Simulation summary

With r2SCAN + Landauer transport, we obtain for Ta in the Σ11 (113) symmetric grain boundary with a [1-10] tilt axis in bcc Mo (substitutional at Mo site, 3.04 solute atoms/nm²) (remark: this method missed its lab check on pure metals' clean boundaries; may not be converged) a solute-induced increase in specific grain boundary resistance of -0.021 fΩ m², an area-specific resistance of 0.837 fΩ m², a mean electron reflectance of 50.5 % and an area-normalised Landauer conductance, G/A of 0.6036 ×10¹⁵ S/m².
Calculations on Al at the Σ17 (410)[001] symmetric tilt grain boundary in fcc Cu (substitutional at Cu site, 3.79 solute atoms/nm²) with r2SCAN + Landauer transport (remark: this method missed its lab check on pure metals' clean boundaries; may not be converged) yield a solute-induced increase in specific grain boundary resistance of 0.040 fΩ m², an area-specific resistance of 0.169 fΩ m², a mean electron reflectance of 16.1 % and an area-normalised Landauer conductance, G/A of 0.9527 ×10¹⁵ S/m².
With LDA + Landauer transport, we obtain for Mn guest atoms at the symmetric (10-11)[1-210] tilt boundary of hcp Ru (substitutional at Ru site, 2.53 solute atoms/nm²) (remark: the same calculation in r2SCAN missed its lab check on pure metals' clean boundaries; the functionals differ widely on the added resistance; what a magnetic solute adds depends strongly on the functional; the functionals differ on the solute's moment; may not be converged; its magnetic state is unsure) a solute-induced increase in specific grain boundary resistance of 0.008 fΩ m², an area-specific resistance of 0.290 fΩ m², a mean electron reflectance of 32.1 % and an area-normalised Landauer conductance, G/A of 1.104 ×10¹⁵ S/m².
Calculations on interstitial N at the Σ3 (112)[1-10] symmetric tilt grain boundary in CsCl-type NiAl (1.24 solute atoms per nm²) with PBEsol + Landauer transport (remark: the same calculation in r2SCAN missed its lab check on pure metals' clean boundaries) yield a solute-induced increase in specific grain boundary resistance of 0.188 fΩ m², an area-specific resistance of 0.469 fΩ m², a mean electron reflectance of 33.0 % and an area-normalised Landauer conductance, G/A of 0.7039 ×10¹⁵ S/m².
Calculations on Mn substituting for Al at the (211) twin boundary in θ-CuAl2 (solute coverage of 1.36 nm⁻²) with r2SCAN + Landauer transport (remark: this method missed its lab check on pure metals' clean boundaries; may include another fault beside the boundary; what a magnetic solute adds depends strongly on the functional; may not be converged) yield a solute-induced increase in specific grain boundary resistance of 0.11 fΩ m², an area-specific resistance of 1.02 fΩ m², a mean electron reflectance of 49.3 % and an area-normalised Landauer conductance, G/A of 0.4818 ×10¹⁵ S/m².